* gaseous Ta(vinyl)Cl4, name: tetrachloro(vinyl)tantalum: G0W0@ωB97X-D3(BJ)//ωB97X-D3(BJ) (remark: not checked against measurements) binding energy of occupied level 13 (counted from the highest, with levels of like energy grouped) 16.3 eV, binding energy of occupied level 14 (counted from the highest, with levels of like energy grouped) 19.4 eV, binding energy of occupied level 15 (counted from the highest, with levels of like energy grouped) 24.6 eV, binding energy of occupied level 16 (counted from the highest, with levels of like energy grouped) 24.7 eV, binding energy of occupied level 17 (counted from the highest, with levels of like energy grouped) 25.0 eV, binding energy of occupied level 18 (counted from the highest, with levels of like energy grouped) 25.5 eV
* gaseous Si(OMe)3(dmae), name: (2-dimethylaminoethoxy)trimethoxysilane: G0W0@ωB97X-D3(BJ)//ωB97X-D3(BJ) binding energy of occupied level 13 (counted from the highest, with levels of like energy grouped) 15.1 eV, binding energy of occupied level 14 (counted from the highest, with levels of like energy grouped) 15.3 eV, binding energy of occupied level 15 (counted from the highest, with levels of like energy grouped) 15.6 eV, binding energy of occupied level 16 (counted from the highest, with levels of like energy grouped) 16.1 eV, binding energy of occupied level 17 (counted from the highest, with levels of like energy grouped) 16.4 eV, binding energy of occupied level 18 (counted from the highest, with levels of like energy grouped) 16.8 eV
* gaseous VS2, name: vanadium disulfide: G0W0@ωB97X-D3(BJ)//ωB97X-D3(BJ) (remark: not checked against measurements) binding energy of occupied level 13 (counted from the highest, with levels of like energy grouped) 11.0 eV, binding energy of occupied level 14 (counted from the highest, with levels of like energy grouped) 19.9 eV, binding energy of occupied level 15 (counted from the highest, with levels of like energy grouped) 20.3 eV
* gaseous GeH(NMe2)2, name: bis(dimethylamido)hydridogermanium: G0W0@ωB97X-D3(BJ)//ωB97X-D3(BJ) (remark: not checked against measurements) binding energy of occupied level 13 (counted from the highest, with levels of like energy grouped) 15.3 eV, binding energy of occupied level 14 (counted from the highest, with levels of like energy grouped) 15.4 eV, binding energy of occupied level 15 (counted from the highest, with levels of like energy grouped) 15.8 eV, binding energy of occupied level 16 (counted from the highest, with levels of like energy grouped) 17.4 eV, binding energy of occupied level 17 (counted from the highest, with levels of like energy grouped) 20.0 eV, binding energy of occupied level 18 (counted from the highest, with levels of like energy grouped) 20.6 eV
* gaseous RuBr2(CO)4, name: dibromotetracarbonylruthenium: G0W0@ωB97X-D3(BJ)//ωB97X-D3(BJ) (remark: not checked against measurements) binding energy of occupied level 13 (counted from the highest, with levels of like energy grouped) 20.2 eV, binding energy of occupied level 14 (counted from the highest, with levels of like energy grouped) 20.4 eV, binding energy of occupied level 15 (counted from the highest, with levels of like energy grouped) 22.8 eV, binding energy of occupied level 16 (counted from the highest, with levels of like energy grouped) 36.4 eV
* gaseous BMe2(acac), name: (acetylacetonato)dimethylborane: G0W0@ωB97X-D3(BJ)//ωB97X-D3(BJ) binding energy of occupied level 13 (counted from the highest, with levels of like energy grouped) 15.5 eV, binding energy of occupied level 14 (counted from the highest, with levels of like energy grouped) 16.0 eV, binding energy of occupied level 15 (counted from the highest, with levels of like energy grouped) 17.1 eV, binding energy of occupied level 16 (counted from the highest, with levels of like energy grouped) 17.6 eV, binding energy of occupied level 17 (counted from the highest, with levels of like energy grouped) 19.3 eV, binding energy of occupied level 18 (counted from the highest, with levels of like energy grouped) 20.0 eV
* gaseous PdCpF, name: (cyclopentadienyl)fluoropalladium: G0W0@ωB97X-D3(BJ)//ωB97X-D3(BJ) (remark: not checked against measurements; a ground state's spin is unsure) binding energy of occupied level 13 (counted from the highest, with levels of like energy grouped) 13.5 eV, binding energy of occupied level 14 (counted from the highest, with levels of like energy grouped) 14.2 eV, binding energy of occupied level 15 (counted from the highest, with levels of like energy grouped) 14.6 eV, binding energy of occupied level 16 (counted from the highest, with levels of like energy grouped) 14.9 eV, binding energy of occupied level 17 (counted from the highest, with levels of like energy grouped) 14.9 eV, binding energy of occupied level 18 (counted from the highest, with levels of like energy grouped) 18.6 eV
* gaseous ZnPh, name: phenylzinc: G0W0@ωB97X-D3(BJ)//ωB97X-D3(BJ) (remark: not checked against measurements) binding energy of occupied level 13 (counted from the highest, with levels of like energy grouped) 17.2 eV, binding energy of occupied level 14 (counted from the highest, with levels of like energy grouped) 17.2 eV, binding energy of occupied level 15 (counted from the highest, with levels of like energy grouped) 19.3 eV, binding energy of occupied level 16 (counted from the highest, with levels of like energy grouped) 19.5 eV, binding energy of occupied level 17 (counted from the highest, with levels of like energy grouped) 23.3 eV, binding energy of occupied level 18 (counted from the highest, with levels of like energy grouped) 26.1 eV
* gaseous IrCp(N2), name: (cyclopentadienyl)(dinitrogen)iridium: G0W0@ωB97X-D3(BJ)//ωB97X-D3(BJ) (remark: not checked against measurements) binding energy of occupied level 13 (counted from the highest, with levels of like energy grouped) 15.5 eV, binding energy of occupied level 14 (counted from the highest, with levels of like energy grouped) 15.9 eV, binding energy of occupied level 15 (counted from the highest, with levels of like energy grouped) 17.9 eV, binding energy of occupied level 16 (counted from the highest, with levels of like energy grouped) 18.3 eV, binding energy of occupied level 17 (counted from the highest, with levels of like energy grouped) 20.0 eV, binding energy of occupied level 18 (counted from the highest, with levels of like energy grouped) 22.9 eV
* gaseous IrCp(CO)(PH3), name: carbonyl(cyclopentadienyl)(phosphine)iridium: G0W0@ωB97X-D3(BJ)//ωB97X-D3(BJ) (remark: not checked against measurements) binding energy of occupied level 13 (counted from the highest, with levels of like energy grouped) 14.5 eV, binding energy of occupied level 14 (counted from the highest, with levels of like energy grouped) 14.8 eV, binding energy of occupied level 15 (counted from the highest, with levels of like energy grouped) 15.5 eV, binding energy of occupied level 16 (counted from the highest, with levels of like energy grouped) 17.8 eV, binding energy of occupied level 17 (counted from the highest, with levels of like energy grouped) 18.1 eV, binding energy of occupied level 18 (counted from the highest, with levels of like energy grouped) 18.2 eV
* gaseous CoCl2(NHMe2), name: dichloro(dimethylamine)cobalt: G0W0@ωB97X-D3(BJ)//ωB97X-D3(BJ) (remark: not checked against measurements) binding energy of occupied level 13 (counted from the highest, with levels of like energy grouped) 12.8 eV, binding energy of occupied level 14 (counted from the highest, with levels of like energy grouped) 13.0 eV, binding energy of occupied level 15 (counted from the highest, with levels of like energy grouped) 13.5 eV, binding energy of occupied level 16 (counted from the highest, with levels of like energy grouped) 14.1 eV, binding energy of occupied level 17 (counted from the highest, with levels of like energy grouped) 14.5 eV, binding energy of occupied level 18 (counted from the highest, with levels of like energy grouped) 14.5 eV
* gaseous AsEt2, name: diethylarsenic: G0W0@ωB97X-D3(BJ)//ωB97X-D3(BJ) (remark: not checked against measurements) binding energy of occupied level 13 (counted from the highest, with levels of like energy grouped) 17.2 eV, binding energy of occupied level 14 (counted from the highest, with levels of like energy grouped) 17.9 eV, binding energy of occupied level 15 (counted from the highest, with levels of like energy grouped) 20.0 eV, binding energy of occupied level 16 (counted from the highest, with levels of like energy grouped) 21.1 eV, binding energy of occupied level 17 (counted from the highest, with levels of like energy grouped) 24.2 eV, binding energy of occupied level 18 (counted from the highest, with levels of like energy grouped) 24.5 eV
* gaseous CrOF2, name: difluorooxochromium: G0W0@ωB97X-D3(BJ)//ωB97X-D3(BJ) (remark: not checked against measurements) binding energy of occupied level 13 (counted from the highest, with levels of like energy grouped) 16.5 eV, binding energy of occupied level 14 (counted from the highest, with levels of like energy grouped) 16.7 eV, binding energy of occupied level 15 (counted from the highest, with levels of like energy grouped) 30.1 eV, binding energy of occupied level 16 (counted from the highest, with levels of like energy grouped) 30.7 eV, binding energy of occupied level 17 (counted from the highest, with levels of like energy grouped) 36.2 eV
* gaseous Bi(NMe2), name: (dimethylamido)bismuth: G0W0@ωB97X-D3(BJ)//ωB97X-D3(BJ) (remark: not checked against measurements; a ground state's spin is unsure) binding energy of occupied level 13 (counted from the highest, with levels of like energy grouped) 18.4 eV, binding energy of occupied level 14 (counted from the highest, with levels of like energy grouped) 20.1 eV, binding energy of occupied level 15 (counted from the highest, with levels of like energy grouped) 20.1 eV, binding energy of occupied level 16 (counted from the highest, with levels of like energy grouped) 22.8 eV, binding energy of occupied level 17 (counted from the highest, with levels of like energy grouped) 27.2 eV
* gaseous MeCp, name: methylcyclopentadienyl radical: G0W0@ωB97X-D3(BJ)//ωB97X-D3(BJ) (remark: not checked against measurements) binding energy of occupied level 13 (counted from the highest, with levels of like energy grouped) 17.5 eV, binding energy of occupied level 14 (counted from the highest, with levels of like energy grouped) 18.0 eV, binding energy of occupied level 15 (counted from the highest, with levels of like energy grouped) 20.9 eV, binding energy of occupied level 16 (counted from the highest, with levels of like energy grouped) 21.3 eV, binding energy of occupied level 17 (counted from the highest, with levels of like energy grouped) 22.5 eV, binding energy of occupied level 18 (counted from the highest, with levels of like energy grouped) 24.0 eV
* gaseous TaCl3Br, name: bromotrichlorotantalum: G0W0@ωB97X-D3(BJ)//ωB97X-D3(BJ) (remark: not checked against measurements) binding energy of occupied level 13 (counted from the highest, with levels of like energy grouped) 25.1 eV
* gaseous TiCp(OMe), name: (cyclopentadienyl)(methoxo)titanium: G0W0@ωB97X-D3(BJ)//ωB97X-D3(BJ) (remark: not checked against measurements) binding energy of occupied level 13 (counted from the highest, with levels of like energy grouped) 22.5 eV, binding energy of occupied level 14 (counted from the highest, with levels of like energy grouped) 26.9 eV, binding energy of occupied level 15 (counted from the highest, with levels of like energy grouped) 29.5 eV
* gaseous ReOF2, name: difluorooxorhenium: G0W0@ωB97X-D3(BJ)//ωB97X-D3(BJ) (remark: not checked against measurements) binding energy of occupied level 13 (counted from the highest, with levels of like energy grouped) 37.2 eV, binding energy of occupied level 14 (counted from the highest, with levels of like energy grouped) 38.5 eV
* gaseous BCl2(OPh), name: dichloro(phenoxy)borane: G0W0@ωB97X-D3(BJ)//ωB97X-D3(BJ) binding energy of occupied level 13 (counted from the highest, with levels of like energy grouped) 16.0 eV, binding energy of occupied level 14 (counted from the highest, with levels of like energy grouped) 16.2 eV, binding energy of occupied level 15 (counted from the highest, with levels of like energy grouped) 16.5 eV, binding energy of occupied level 16 (counted from the highest, with levels of like energy grouped) 17.2 eV, binding energy of occupied level 17 (counted from the highest, with levels of like energy grouped) 18.7 eV
* gaseous Co(O2CH)2, name: bis(formato)cobalt: G0W0@ωB97X-D3(BJ)//ωB97X-D3(BJ) (remark: not checked against measurements) binding energy of occupied level 13 (counted from the highest, with levels of like energy grouped) 14.0 eV, binding energy of occupied level 14 (counted from the highest, with levels of like energy grouped) 14.2 eV, binding energy of occupied level 15 (counted from the highest, with levels of like energy grouped) 14.8 eV, binding energy of occupied level 16 (counted from the highest, with levels of like energy grouped) 15.8 eV, binding energy of occupied level 17 (counted from the highest, with levels of like energy grouped) 16.1 eV, binding energy of occupied level 18 (counted from the highest, with levels of like energy grouped) 16.6 eV
* gaseous Hf(OMe)4(NCMe), name: (acetonitrile)tetramethoxohafnium: G0W0@ωB97X-D3(BJ)//ωB97X-D3(BJ) (remark: not checked against measurements) binding energy of occupied level 13 (counted from the highest, with levels of like energy grouped) 16.9 eV, binding energy of occupied level 14 (counted from the highest, with levels of like energy grouped) 18.2 eV, binding energy of occupied level 15 (counted from the highest, with levels of like energy grouped) 21.2 eV, binding energy of occupied level 16 (counted from the highest, with levels of like energy grouped) 25.8 eV, binding energy of occupied level 17 (counted from the highest, with levels of like energy grouped) 29.2 eV, binding energy of occupied level 18 (counted from the highest, with levels of like energy grouped) 29.6 eV
* gaseous Mn(iPr-amd), name: (N,N'-diisopropylacetamidinato)manganese: G0W0@ωB97X-D3(BJ)//ωB97X-D3(BJ) (remark: not checked against measurements) binding energy of occupied level 13 (counted from the highest, with levels of like energy grouped) 12.2 eV, binding energy of occupied level 14 (counted from the highest, with levels of like energy grouped) 12.4 eV, binding energy of occupied level 15 (counted from the highest, with levels of like energy grouped) 12.5 eV, binding energy of occupied level 16 (counted from the highest, with levels of like energy grouped) 12.5 eV, binding energy of occupied level 17 (counted from the highest, with levels of like energy grouped) 12.8 eV, binding energy of occupied level 18 (counted from the highest, with levels of like energy grouped) 12.8 eV
* gaseous WHCl4, name: tetrachlorohydridotungsten: G0W0@ωB97X-D3(BJ)//ωB97X-D3(BJ) (remark: not checked against measurements) binding energy of occupied level 13 (counted from the highest, with levels of like energy grouped) 15.1 eV, binding energy of occupied level 14 (counted from the highest, with levels of like energy grouped) 24.9 eV, binding energy of occupied level 15 (counted from the highest, with levels of like energy grouped) 25.4 eV, binding energy of occupied level 16 (counted from the highest, with levels of like energy grouped) 26.0 eV
* gaseous AlEtCl, name: chloro(ethyl)aluminium: G0W0@ωB97X-D3(BJ)//ωB97X-D3(BJ) (remark: not checked against measurements) binding energy of occupied level 13 (counted from the highest, with levels of like energy grouped) 24.6 eV
* gaseous Mn(MeCp)(CO)2, name: dicarbonyl(methylcyclopentadienyl)manganese: G0W0@ωB97X-D3(BJ)//ωB97X-D3(BJ) (remark: not checked against measurements; a ground state's spin is unsure) binding energy of occupied level 13 (counted from the highest, with levels of like energy grouped) 14.3 eV, binding energy of occupied level 14 (counted from the highest, with levels of like energy grouped) 14.4 eV, binding energy of occupied level 15 (counted from the highest, with levels of like energy grouped) 14.5 eV, binding energy of occupied level 16 (counted from the highest, with levels of like energy grouped) 14.8 eV, binding energy of occupied level 17 (counted from the highest, with levels of like energy grouped) 15.3 eV, binding energy of occupied level 18 (counted from the highest, with levels of like energy grouped) 15.5 eV
* gaseous RhCl2, name: rhodium dichloride: G0W0@ωB97X-D3(BJ)//ωB97X-D3(BJ) (remark: not checked against measurements) binding energy of occupied level 13 (counted from the highest, with levels of like energy grouped) 24.7 eV, binding energy of occupied level 14 (counted from the highest, with levels of like energy grouped) 25.3 eV
* gaseous ZrF2(OH), name: difluoro(hydroxo)zirconium: G0W0@ωB97X-D3(BJ)//ωB97X-D3(BJ) (remark: not checked against measurements) binding energy of occupied level 13 (counted from the highest, with levels of like energy grouped) 39.3 eV
* gaseous TMCTS, name: 2,4,6,8-tetramethylcyclotetrasiloxane: G0W0@ωB97X-D3(BJ)//ωB97X-D3(BJ) binding energy of occupied level 13 (counted from the highest, with levels of like energy grouped) 14.4 eV, binding energy of occupied level 14 (counted from the highest, with levels of like energy grouped) 14.8 eV, binding energy of occupied level 15 (counted from the highest, with levels of like energy grouped) 15.2 eV, binding energy of occupied level 16 (counted from the highest, with levels of like energy grouped) 15.6 eV, binding energy of occupied level 17 (counted from the highest, with levels of like energy grouped) 16.4 eV, binding energy of occupied level 18 (counted from the highest, with levels of like energy grouped) 18.3 eV
* gaseous WCp(CO)(NO), name: carbonyl(cyclopentadienyl)(nitrosyl)tungsten: G0W0@ωB97X-D3(BJ)//ωB97X-D3(BJ) (remark: not checked against measurements; a ground state's spin is unsure) binding energy of occupied level 13 (counted from the highest, with levels of like energy grouped) 17.9 eV, binding energy of occupied level 14 (counted from the highest, with levels of like energy grouped) 18.2 eV, binding energy of occupied level 15 (counted from the highest, with levels of like energy grouped) 18.7 eV, binding energy of occupied level 16 (counted from the highest, with levels of like energy grouped) 20.8 eV, binding energy of occupied level 17 (counted from the highest, with levels of like energy grouped) 23.3 eV, binding energy of occupied level 18 (counted from the highest, with levels of like energy grouped) 27.7 eV
* gaseous GeOF, name: fluorooxogermanium: G0W0@ωB97X-D3(BJ)//ωB97X-D3(BJ) (remark: not checked against measurements) binding energy of occupied level 13 (counted from the highest, with levels of like energy grouped) 36.6 eV
* gaseous Y(OEt)3, name: triethoxoyttrium: G0W0@ωB97X-D3(BJ)//ωB97X-D3(BJ) (remark: not checked against measurements) binding energy of occupied level 13 (counted from the highest, with levels of like energy grouped) 28.7 eV, binding energy of occupied level 14 (counted from the highest, with levels of like energy grouped) 29.4 eV, binding energy of occupied level 15 (counted from the highest, with levels of like energy grouped) 32.1 eV, binding energy of occupied level 16 (counted from the highest, with levels of like energy grouped) 32.5 eV
* gaseous Ti(NEtMe)3, name: tris(ethylmethylamido)titanium: G0W0@ωB97X-D3(BJ)//ωB97X-D3(BJ) (remark: not checked against measurements) binding energy of occupied level 13 (counted from the highest, with levels of like energy grouped) 14.3 eV, binding energy of occupied level 14 (counted from the highest, with levels of like energy grouped) 14.4 eV, binding energy of occupied level 15 (counted from the highest, with levels of like energy grouped) 15.0 eV, binding energy of occupied level 16 (counted from the highest, with levels of like energy grouped) 15.4 eV, binding energy of occupied level 17 (counted from the highest, with levels of like energy grouped) 15.5 eV, binding energy of occupied level 18 (counted from the highest, with levels of like energy grouped) 15.9 eV